| formula | case | theory | remark | result |
|---|---|---|---|---|
| pristine aluminum (111) substrate | Cl atom (bonded to Al of the surface) of reacted SiHCl3 (split into Cl2HSi (on Al) and Cl (on Al)), surface coverage 0.91 nm⁻² | r²SCAN+rVV10 | other products may be lower | d(Cl–Al_surf) 2.20 Å; vertical position with respect to the top non-H surface atom prior to adsorption 2.6 Å |
| α-quartz-type SiO2(10-10) with a vicinal silanol density of 7.6 per nm² | Cl atom (bonded to Al; accepting an H bond from O; one of 2 alike) of intact adsorbed AlCl3, surface coverage 0.76 nm⁻² | r²SCAN+rVV10 | - | chlorine–aluminum bond length 2.13 Å; acceptor···H separation in the H bond accepted from O–H 2.23 Å; vertical position with respect to the top non-H surface atom prior to adsorption 2.4 Å |
| Cl/Si0.5Ge0.5(100)-(2×1) with two Cl per dimer, one on each atom | surface Cl atom (bonded to Al of the adsorbate; 0.5 Å below the adsorbate-free surface's top heavy atom) beside reacted AlMe3 (split into C2H6AlCl (with Cl from the slab, on Cl) and CH3 (on Si)), surface coverage 0.82 nm⁻² | r²SCAN+rVV10 | one random arrangement of the alloy; other products may be lower | Cl–Al bond length to the adsorbate 2.20 Å |